First-principles data

monoclinic MnFeB₂ (P2₁/m, no. 11), biaxially strained by -0.5% in the (001) plane by MACE-MPA-0 (machine-learned potential) => E_strained − E_unstrained 0.616 meV atom⁻¹, average in-plane stress (σ_xx + σ_yy)/2 (tensile > 0) -2.540 GPa
hexagonal Al₃Ta₃N₈ (P-6, no. 174), P = 10 GPa by HSE06@PBE => calculated minimum vertical band gap 3.003 eV
rhombohedral SnSi₄C₅ (R3m, no. 160), uniaxial strain ε = -1.5% along [11-20] by DFT (LDA) => reciprocal of the direction-averaged inverse hole effective mass 0.609 m₀, E_strained − E_unstrained 3.393 meV atom⁻¹, stress along the uniaxial loading direction (positive for tension) -6.614 GPa
W3Ru2Al3 (Pmm2) by PET-OMat-S (machine-learned potential) (remark: without LO-TO splitting) => highest phonon wavenumber at q = 0 (without LO–TO splitting) 370 cm^-1
wurtzite zinc(II) oxide (P6₃mc, no. 186) by GW (G₀W₀@PBE) => calculated bandgap energy 1.8 eV; vs expt.: band gap = 3.3 eV (adamantine, 300 K)
NbC (P63/mmc), on the lattice of NbN by DFT-PBE => electronic density of states near the Fermi level (within about 0.2 eV) 0.549 states/eV per atom
trigonal Sn₄Si₄C₅Ge₃ (P3m1, no. 156), biaxially strained by +1.2% in the (0001) plane by r2SCAN+rVV10 => electronic density of states near the Fermi level (within about 0.4 eV) 0.138 states/eV per atom
orthorhombic Ta₃NbS₈ (Pmm2, no. 25), biaxially strained by -1% in the (010) plane by PBE+D3(BJ) (remark: doubtful) => electronic density of states near the Fermi level (within about 0.4 eV) 0.618 states/eV per atom